Formula, Space group, System, Functional, Remark, Volume [Å³/atom]
WPtAg, P4/nmm, -, BLYP, -, 17.3
PbN3Cl, P21/m, +1.6% uniaxial strain along [001], DFT-PBEsol, -, 16.8
FrCs5H2F4, C2/m, -, DFT-PBEsol, -, 27.9
TaMnIrAl, F-43m, -, r2SCAN+rVV10, -, 13.9
Ca2N2F, C2/c, -1% (001) biaxial strain, DFT-PBEsol, -, 14.3
Ag2MgGeS2Te2, Fmm2, -, PET-OMat-S (machine-learned potential), -, 27.4
InSnO2, R-3m, -, DFT (LDA), -, 15.4
Y2ZrP3, I4/mmm, +0.5% (001) biaxial strain, PET-OMat-S (machine-learned potential), -, 21.3
NbNi2Ag, P4/mmm, -, r2SCAN+rVV10, -, 13.8
Ti4V, I4/m, -, DFT-r2SCAN, -, 16.5
HfNb3N4, Pmmm, -, PET-OMAD-S (machine-learned potential), -, 10.7
Ba2CoGe, Cm, -, DFT-HSE06, doubtful, 40.0